First-principles data

DFT (r2SCAN) run on BeSn(PO4)2 (No. 5) finished: mass per unit volume = 4.03 g/cc, formation energy ΔE_cp relative to the most competing phases = 78 meV/atom, cohesive energy = 5.34 eV/atom
DFT (r2SCAN) run on Sc2Tc3Ni (P63/mmc) finished: mass per unit volume = 7.65 g/cc, formation energy ΔE_cp relative to the most competing phases = 9 meV/atom, cohesive energy = 5.60 eV/atom, DOS at E_F = 0.82 per eV per atom
DFT (r2SCAN) run on Cs3NaHf2O6 (No. 46) finished: mass per unit volume = 5.81 g/cc, formation energy ΔE_cp relative to the most competing phases = 82 meV/atom, cohesive energy = 5.39 eV/atom
DFT (r2SCAN) run on Mo9Si7 (No. 121) finished: mass per unit volume = 7.85 g/cc, formation energy ΔE_cp relative to the most competing phases = 66 meV/atom, cohesive energy = 5.56 eV/atom, DOS at E_F = 0.57 per eV per atom
DFT (PBEsol) run on Ti2N2F (I4/mmm) finished: mass per unit volume = 4.58 g/cc, formation energy ΔE_cp relative to the most competing phases = -2 meV/atom, DOS at E_F = 0.38 per eV per atom
DFT (r2SCAN) run on Na5Cd12In12 (I-43m) finished: mass per unit volume = 6.76 g/cc, formation energy ΔE_cp relative to the most competing phases = 22 meV/atom, cohesive energy = 1.73 eV/atom, DOS at E_F = 0.39 per eV per atom
DFT (r2SCAN) run on ScCoB2 (No. 63) finished: mass per unit volume = 5.20 g/cc, formation energy ΔE_cp relative to the most competing phases = 55 meV/atom, cohesive energy = 5.92 eV/atom, DOS at E_F = 0.50 per eV per atom
r2SCAN+rVV10 run on CsRbCdSiSe4 (No. 29) finished: mass per unit volume = 4.46 g/cc, formation energy ΔE_cp relative to the most competing phases = 27 meV/atom, cohesive energy = 3.35 eV/atom
r2SCAN+rVV10 run on Mg4Te3S (P3m1) finished: mass per unit volume = 3.49 g/cc, formation energy ΔE_cp relative to the most competing phases = 60 meV/atom, cohesive energy = 3.37 eV/atom
r2SCAN+rVV10 run on CdInTeI (R3m) finished: mass per unit volume = 5.34 g/cc, formation energy ΔE_cp relative to the most competing phases = 89 meV/atom, cohesive energy = 2.40 eV/atom
r2SCAN+rVV10 run on YAsO3 (No. 11) finished: mass per unit volume = 5.67 g/cc, cohesive energy = 5.83 eV/atom
DFT (r2SCAN) run on Sc2Ti2N3 (No. 12) finished: mass per unit volume = 4.50 g/cc, formation energy ΔE_cp relative to the most competing phases = 41 meV/atom, cohesive energy = 6.37 eV/atom, DOS at E_F = 0.38 per eV per atom
r2SCAN+U run on Ac2Cu2O5 (Ima2) finished: mass per unit volume = 8.63 g/cc, formation energy ΔE_cp relative to the most competing phases = 48 meV/atom
DFT (r2SCAN) run on BeB4S7 (No. 9) finished: mass per unit volume = 2.68 g/cc, cohesive energy = 4.65 eV/atom
DFT (r2SCAN) run on PrFeN2 (No. 63) finished: mass per unit volume = 6.96 g/cc, formation energy ΔE_cp relative to the most competing phases = -37 meV/atom
DFT (r2SCAN) run on Ra2Ni2Cu (No. 164) finished: mass per unit volume = 7.12 g/cc, formation energy ΔE_cp relative to the most competing phases = 68 meV/atom, cohesive energy = 3.16 eV/atom, DOS at E_F = 0.57 per eV per atom
DFT (r2SCAN) run on DyTa4Hg5 (No. 65) finished: mass per unit volume = 15.27 g/cc, formation energy ΔE_cp relative to the most competing phases = 281 meV/atom, DOS at E_F = 0.69 per eV per atom
DFT (r2SCAN) run on CaTaN2 (No. 227) finished: mass per unit volume = 8.60 g/cc, formation energy ΔE_cp relative to the most competing phases = 37 meV/atom, DOS at E_F = 0.22 per eV per atom
DFT (PBEsol) run on Sc4Nb4MoC4N5 (No. 164) finished: mass per unit volume = 6.50 g/cc, formation energy ΔE_cp relative to the most competing phases = 52 meV/atom, DOS at E_F = 0.24 per eV per atom
DFT (r2SCAN) run on LiLaPt2O4 (No. 131) finished: mass per unit volume = 9.96 g/cc, formation energy ΔE_cp relative to the most competing phases = 57 meV/atom, cohesive energy = 5.37 eV/atom
DFT (r2SCAN) run on ZnAl2GeN4 (No. 111) finished: mass per unit volume = 4.76 g/cc, formation energy ΔE_cp relative to the most competing phases = 37 meV/atom, cohesive energy = 4.91 eV/atom
DFT (r2SCAN) run on KIr2As2 (No. 139) finished: mass per unit volume = 8.80 g/cc, formation energy ΔE_cp relative to the most competing phases = -93 meV/atom, cohesive energy = 4.70 eV/atom, DOS at E_F = 0.25 per eV per atom
r2SCAN+rVV10 run on AgHgZn (I4mm) finished: mass per unit volume = 11.86 g/cc, formation energy ΔE_cp relative to the most competing phases = 88 meV/atom, cohesive energy = 1.81 eV/atom, DOS at E_F = 0.22 per eV per atom
DFT (r2SCAN) run on LiSiB3 (No. 166) finished: mass per unit volume = 1.94 g/cc, formation energy ΔE_cp relative to the most competing phases = 53 meV/atom, cohesive energy = 5.13 eV/atom
DFT (r2SCAN) run on Sc3ZnC (Pm-3m) finished: mass per unit volume = 3.89 g/cc, formation energy ΔE_cp relative to the most competing phases = 9 meV/atom, cohesive energy = 4.75 eV/atom, DOS at E_F = 0.59 per eV per atom
r2SCAN+rVV10 run on BiSb3Te6 (No. 12) finished: mass per unit volume = 6.65 g/cc, formation energy ΔE_cp relative to the most competing phases = 1 meV/atom, cohesive energy = 2.76 eV/atom
DFT (PBEsol) run on CuNb3O8 (No. 1) finished: mass per unit volume = 4.77 g/cc, formation energy ΔE_cp relative to the most competing phases = 20 meV/atom
DFT (r2SCAN) run on wurtzite beryllium telluride (No. 186) finished: mass per unit volume = 5.01 g/cc, cohesive energy = 3.49 eV/atom; vs observed: BeTe (F-43m): cohesive energy 661 kJ/mol (heats of formation); BeTe (zincblende, F-43m): density 5.09 g/cm³ (calculated (X-ray) density)
r2SCAN+U run on WO3 (tungstia) (No. 227) finished: mass per unit volume = 5.72 g/cc, formation energy ΔE_cp relative to the most competing phases = 46 meV/atom; vs observed: WO3 (monoclinic, P21/c): density 7.2 g/cm³
DFT (r2SCAN) run on Li2RhH3 (No. 71) finished: mass per unit volume = 4.28 g/cc, formation energy ΔE_cp relative to the most competing phases = 4 meV/atom, cohesive energy = 3.05 eV/atom, DOS at E_F = 0.13 per eV per atom
DFT (r2SCAN) run on HgZnGa4O8 (No. 216) finished: mass per unit volume = 7.22 g/cc, formation energy ΔE_cp relative to the most competing phases = 49 meV/atom, cohesive energy = 4.33 eV/atom
r2SCAN+rVV10 run on BiNOF6 (P-1), no spin finished: mass per unit volume = 4.64 g/cc, cohesive energy = 3.31 eV/atom